When Li in an interstitial site at the intrinsic (111) stacking fault in Si in Fd-3m (charge state +1, relative to its most stable bulk site) is calculated with r2SCAN (VASP) (remark: not checked against measurements), the segregation energy at a site with 6 silicon neighbours, 1.6 Å from the fault centre is -0.146 eV, the segregation energy at a site with 4 silicon neighbours, 4.3 Å from the fault centre is -0.013 eV, the segregation energy at a site with 4 silicon neighbours, 5.1 Å from the fault centre is -0.008 eV and the segregation energy at a site with 4 silicon neighbours, 10.6 Å from the fault centre is 0.000 eV.
When aqueous [CrF4(OH)(H2O)]²⁻ (octahedral, quartet) is calculated with ωB97M-V/SMD//B3LYP-D4 with no outer waters, the highest occupied orbital eigenvalue εH is -8.969 eV, the E_LUMO (possibly a diffuse state) is 0.859 eV, the implicit solvation energy is -974.2 kJ/mol and the dipole moment μ about the centre of mass is 8.93 D.
When NH₃* on N/Ti-terminated TiN(100) (simulation cell of 1.07 nm² in the surface plane) is calculated with harmonic free energies on RPBE//rev-vdW-DF2 (remark: not checked against measurements; rough, and ignores reactions), the steady coverage at thermodynamic equilibrium under 10 Pa NH₃ at 200 °C is 0.0 per nm², the steady coverage at thermodynamic equilibrium under 10 Pa NH₃ at 300 °C is 0.0 per nm² and the steady coverage at thermodynamic equilibrium under 10 Pa NH₃ at 400 °C is 0.0 per nm².
When a 6-atom Al cluster on Ru(0001), with a quarter layer of O in hcp hollows (2×2) (lowest form found, unreacted with the surface) is calculated with DFT-PBEsol (remark: the same calculation in r2SCAN+rVV10 missed its lab check; a larger cell may hold a lower, longer shape; rests on an intact structure that is metastable against reacting with the surface), the per-atom dissociation energy of the supported cluster into isolated adatoms is 0.19 eV, the energy required to detach a single atom from the cluster onto the bare surface as an isolated adatom is 0.26 eV, the E_f/atom, referenced to the bulk metal is -0.49 eV, the E_bind per atom, free-atom reference (positive = stable) is 4.30 eV, the E_frag (4 + 2 atoms, fragments adsorbed) is 0.44 eV and the E_frag (3 + 3 atoms, fragments adsorbed) is 0.40 eV.
We ran r2SCAN+SOC + a Boltzmann size-effect model on Mo3B2 in P4/mbm (averaged over orientations, single crystal with fully diffuse surfaces) (remark: not checked against measurements; its bulk resistivity comes from a calculation that missed its lab check) and found that its line resistivity at 295 K (5 nm CD, aspect ratio 1) is 40.3 μΩ cm, its line resistivity at 295 K (10 nm CD, aspect ratio 1) is 30.9 μΩ cm, its line resistivity at 295 K (20 nm CD, aspect ratio 1) is 26.3 μΩ cm and its line resistivity at 295 K (50 nm CD, aspect ratio 1) is 23.7 μΩ cm.
We ran hybrid DFT (HSE06) on LuNiGe in Pnma (r²SCAN geometry, b < a < c setting) and found that its ρλ along the a axis at constant λ is 18.0 ×10⁻¹⁶ Ω m², its resistivity–mean free path product for transport along b, constant-λ approximation is 10.7 ×10⁻¹⁶ Ω m², its ρ₀λ product along c (constant mean free path approximation) is 24.0 ×10⁻¹⁶ Ω m² and its resistivity times electron mean free path (same λ for all states, from the directional mean of the conductivity) is 15.8 ×10⁻¹⁶ Ω m².
When an O atom (bonded to 4 In; 3.74 Å from the defect) at interstitial H (charge -1; as a hydroxyl; nearest metals In at 2.6 Å, Ga at 2.6 Å, Ga at 2.8 Å, In at 2.8 Å and In at 3.1 Å) in a-InGaZnO (In:Ga:Zn = 10:1:1) is calculated with DFT (r2SCAN) (remark: such values missed their lab check; a learned potential made the glass; it may ionize in a larger cell; metals trap two of the electrons, and in HSE06 such forms are almost never as stable as charge +1; includes a lasting rearrangement of the glass; the sign means little, as η is near 1), the ¹⁷O NMR quadrupolar coupling parameter C_Q is -1.61 MHz and the quadrupole asymmetry parameter η is 1.
We ran rev-vdW-DF2 on adsorbed SiI₂ on Co/Si-terminated CoSi₂(110) (remark: this method missed its lab check on binding energies; an adsorbate has partly split) and found that its harmonic Gibbs free energy of adsorption at 10 Pa and 200 °C is -1.33 eV, its harmonic Gibbs free energy of adsorption at 10 Pa and 300 °C is -1.06 eV and its harmonic Gibbs free energy of adsorption at 10 Pa and 400 °C is -0.80 eV.
We ran PBE0-D3(BJ) on the gas-phase reaction SnF3(OH) → SnF3 + OH (remark: not checked against measurements) and found that its bond dissociation enthalpy (BDE) at 298 K is 343.1 kJ/mol and its ΔrS(298 K, 1 bar) is 140 J/(mol K).
We ran DD-RSH-CAM on titanium at the zirconium position in polar orthorhombic ZrO₂ (remark: less sure for a partly filled d or f shell; the carriers may be the host's own; a charge may not be stable; this method missed its lab check) and found that its E(2+/0) - E_VBM is 1.71 eV and its E_CBM - E(2+/0) is 4.76 eV.
We ran rev-vdW-DF2 on *MoO₃ → *MoO₂ + *O over Mo(111) (remark: this method puts whole depositions too far uphill) and found that its reaction energy with each species adsorbed separately is 0.24 eV.
When the initial uptake of tetrakis(dimethylamido)hafnium after the inhibitor bis(dimethylamino)dimethylsilane (100 Pa; a layer with a one-molecule gap in each cell wherever it stays) on bare W(110) vs. AlN(0001) with every outermost Al atom capped, NH₂:NH₃ = 3:1 (10 Pa precursor partial pressure) is calculated with transition-state theory on rev-vdW-DF2//r2SCAN+rVV10 (no better than guessing on published processes) (remark: this method missed its lab check on sticking probabilities; first steps on ideal surfaces, not a film's selectivity; this approach missed its lab check on selectivity; uptake on W(110) may be too high), the log10 of the ratio of the uptake rate on W(110) to that on AlN at 150 °C is 11.4, the log10 of the ratio of the uptake rate on W(110) to that on AlN at 250 °C is 10.8 and the log10 of the ratio of the uptake rate on W(110) to that on AlN at 350 °C is 10.4.